Computed values

Within r2SCAN+rVV10, Al7As5Se3 (space group Pmc2_1, No. 26) is found to have an E_f of -0.7 eV/atom.
BO3Tl (space group Pnma, No. 62) was studied in r2SCAN+rVV10, where its E_f equals -1.6 eV/atom.
Within r2SCAN, B32F3Mg8Sc24 (space group P3m1, No. 156) is found to have an E_f of -0.9 eV/atom.
GdIn12Al3F24 (space group Fmmm) was studied in HSEsol, where its E_f equals -2.5 eV/atom.
Within r2SCAN, niobium vanadium sulfide (Nb2VS4) (space group P2_1/m, No. 11) is found to have an E_f of -1.3 eV/atom.
ScZr3C3 (space group C2/m) was studied in r2SCAN+rVV10, where its E_f equals -0.9 eV/atom.
Within r2SCAN, calcium titanium nitride (CaTiN2) (space group Pmmn, No. 59) is found to have an E_f of -1.6 eV/atom.
Within r2SCAN+rVV10, Sc5Te4Se4 (space group P2/m) is found to have an E_f of -1.6 eV/atom.
MgCdS2 (space group Pna21) was studied in r2SCAN+rVV10, where its E_f equals -1.2 eV/atom.
Mg2FeIr2 intermetallic (space group P4/nmm, No. 129) was studied in r2SCAN, where its E_f equals -0.3 eV/atom.
Within r2SCAN, AuHf7O16 (space group P1) (no spin) is found to have an E_f of -3.2 eV/atom.
triclinic NiO6V2 was studied in r2SCAN, where its E_f equals -2.2 eV/atom.
Within r2SCAN, calcium oxide (CaO2) (space group C2/c, No. 15) is found to have an E_f of -2.2 eV/atom. Experiment gives CaO2 (I4/mmm) a formation enthalpy of -157.5 kcal/mol.
Within r2SCAN, palladium selenide (Pd5Se4) (space group P2_1/c, No. 14) is found to have an E_f of -0.3 eV/atom.
Within r2SCAN, RhCu7Al6 intermetallic (space group P3m1, No. 156) is found to have an E_f of -0.3 eV/atom.
Within r2SCAN, MoFe4Ge4 (space group I4/m) is found to have an E_f of 0.1 eV/atom.